crystal & symmetry & system & theory & remark & electron affinity (EA) [eV] \\
\hline
Sr$_3$SiO & Pnma & (001)-oriented surface, 10.6 Å film & PBEsol & - & 1.73 \\
PbClI & P4/nmm & (100)-oriented surface, 11.8 Å film & PBEsol & - & 4.45 \\
TeSe$_5$ & C2 & (100)-oriented surface, 15.8 Å film & r²SCAN & - & 5.18 \\
Ge$_2$SnF$_8$ & - & neutral F vacancy (V$_{F}$) (site 1 of 3) in a sheet, 33-atom cell & LDA & doubtful & 5.63 \\
CaMgP2Se6 & R3 & sheet, 3 layers & r2SCAN+D3(BJ) & - & 4.01 \\
Li$_2$O & P4$_2$/mnm & (001)-oriented surface, 9.2 Å film & r²SCAN & - & 1.44 \\
Zn$_5$S$_4$Te & I$\bar{4}$ & (100)-oriented surface, 13.0 Å film & PBEsol+D3 & - & 3.77 \\
Cd5Se3Te2 & R3m & (010) surface, 8.8 Å film & HISS & - & 3.88 \\
Cd$_3$Zn$_3$S$_4$Se$_2$ & C2 & (100)-oriented surface, 12.1 Å film & PBEsol & - & 4.20 \\
AgZnVO$_4$ & I$\bar{4}$ & (100)-oriented surface, 10.1 Å film & PBEsol & - & 4.86 \\
CaPS$_3$ & - & neutral P vacancy (V$_{P}$) in a sheet, 40-atom cell & HISS & doubtful & 3.51 \\
SrScAgSeTe$_2$ & Cmcm & (110)-oriented surface, 8.1 Å film & r2SCAN+D3(BJ)-ATM & - & 3.56 \\
KAg$_3$Te$_2$ & C2/m & (110)-oriented surface, 8.6 Å film & HSE06 & - & 2.86 \\
CsRbLa$_2$O$_4$ & P$\bar{6}$m2 & (11$\bar{2}$0)-oriented surface, 3.7 Å film & HSE06 & - & 0.81 \\
ScSH & P-6m2 & (11-20) surface, 8.7 Å film & HSE03 & - & 3.38 \\
Sr2CaI6 & - & Se substituting for I (next to 2 Ca and 1 Sr) in a sheet, 1 in 18 & HSEsol & - & 5.08 \\
Li$_2$TeI$_6$ & - & sheet & PBEsol & - & 4.23 \\
La$_6$PAs$_5$ & C2/m & (010)-oriented surface, 12.9 Å film & r²SCAN & - & 3.38 \\
In$_2$AlP$_3$ & Cm & (010)-oriented surface, 12.2 Å film & PBEsol+D3(BJ) & - & 4.23 \\
Hf$_3$S$_2$SeTe$_3$ & P31m & sheet, 2 layers & optB88-vdW & doubtful & 4.81 \\
CaTiF$_6$ & - & (001) film, about 8 Å thick, with H for the outermost F & r²SCAN & - & 4.20 \\
ZnInAsTe & R3m & (11-20) surface, 10.7 Å film & PBEsol & - & 4.21 \\
B$_2$NP & Pmn2$_1$ & (100)-oriented surface, 10.0 Å film & r²SCAN & - & 4.00 \\
ullmannite-type IrBiTe & - & (001)-oriented surface, 16.3 Å film & TASK & - & 4.22 \\